First-principles data

MgZnSnO4 (211) in P4_322, no. 95 was studied in r2SCAN (remark: may be polar), where its surface energy σ equals 1.7 J/m2.
Experimentally, ZnInGaO4 (R-3m) has a density of 6.1 g/cm³ (single crystal, epitaxial film, X-ray reflectivity). ZnInGaO4 in R3m, no. 160 was studied in r2SCAN, where its volumetric mass density equals 6.40 g cm⁻³, its formation energy ΔEcp relative to the most competing phases equals 22 meV per atom and its crystal binding energy relative to isolated atoms equals 4.46 eV per atom.
Within r2SCAN, ScTi3As2 in I4mm, no. 107 is found to have a shear modulus of 75 GPa and an elastic modulus of 187 GPa.
Within r2SCAN, CoAl7Si8O28 in P1 is found to have a ΔHf of -3.0 eV per atom.
La2MgCu2 (110) in P4/mbm, no. 127 was studied in r2SCAN, where its surface energy σ equals 1.0 J/m2.
Within the study of a defect in HSE06 (with r²SCAN's lattice and size correction), an In dopant on a Zn site (InZn) in α-ZnMoO4 is found to have a HSE06 defect acceptor level above the VBM of 5.02 eV, a deepest defect energy level above the VBM or below the CBM, whichever is closer (DFT-HSE06) of 0.81 eV and an In donor level below the conduction band minimum (HSE06) of 0.81 eV.
W15Rh48Cu in Fmm2, no. 42 was studied in r2SCAN, where its ΔHf equals -0.3 eV per atom.
Within RPBE, LaNi2GeSb in P4/nmm is found to have a ΔE_CH3* (RPBE) of 0.80 eV.
Si in dilute solid solution in FeCo6 in C2/m, no. 12 was studied in r2SCAN, where its dissolution energy of silicon equals -0.79 eV, its solution energy of Si at the solubility limit equals 0.43 eV and its misfit volume of Si equals -1.5 Å^3.
CdAsI in Cmcm was studied in rev-vdW-DF2, where its ΔHf equals -0.3 eV per atom.
Within r2SCAN, the (20-1) surface of In3PTe3 in Cm is found to have a surface energy σ of 0.4 J/m2.
one-dimensional long-period superstructure PdCu3 in P4/mmm, no. 123 was studied in r2SCAN, where its bulk modulus K equals 169 GPa.
Within the study of adsorption in HSE06+D4 (starting from r²SCAN+rVV10's structures), MgZn3Te4 (230) in Pmn2_1, no. 31 is found to have an E_ads(S) from HSE06+D4 of 0.34 eV.
Within r2SCAN, SrYF5 in C2/c, no. 15 is found to have a volumetric mass density of 4.74 g cm⁻³, a formation energy ΔEcp relative to the most competing phases of 16 meV per atom and a crystal binding energy relative to isolated atoms of 5.86 eV per atom.
In5Te6 in C2/m, no. 12 was studied in r²SCAN+rVV10, where its shear modulus equals 23 GPa and its elastic modulus equals 59 GPa.
Within the study of doping limits (r²SCAN, against HSE06's band edges), Zn2SeS in P-4m2 is found to have an n-type pinning energy below the CBM of -0.03 eV and a VBM-referenced Fermi energy at the hole-doping limit of -0.41 eV.